First-principles data

slab model of the tetragonal HfO$_{2}$ (001) surface (P42/nmc, free-standing, 8 cation layers), indexing cell 3.6 Å × 3.6 Å × 5.2 Å, H$_{2}$O uptake of 2 per 25 Å² per side / r²SCAN+rVV10 (remark: not checked against measurements; it may have no barrier to the lower form; only metastable) / mean cation Bader charge in cation layer 1 (counted from the surface, mean of both faces) 2.69 e / mean cation Bader charge in cation layer 2 (counted from the surface, mean of both faces) 2.67 e / mean cation Bader charge in cation layer 3 (counted from the surface, mean of both faces) 2.68 e / mean cation Bader charge in cation layer 4 (counted from the surface, mean of both faces) 2.68 e